TASK predicts that oxygen vacancy near the interface of germanium (001) with HfO2 (0.4 Å into the amorphous HfO2 from interface 1, the upper (001) face of Ge against HfO2, at a site bonded to 2 Ge + 1 Hf) (remark: one site in one model; a metastable level in HSE06; includes a wider rearrangement of the stack; the same calculation in HSE06 missed its lab check) has a defect level (-1/-2) above E_V of germanium of 0.55 eV. HISS predicts that a regular Ge-Ge bond near the interface of nitrided GeO2 on Ge(001) (1.1 Å into the Ge from interface 2) (remark: one site in one model; one charge is only metastable; its rebonding leaves an atom further out short of a bond; the same calculation in HSE06 missed its lab check) has a defect level (+1/0) above E_V of germanium of -1.26 eV.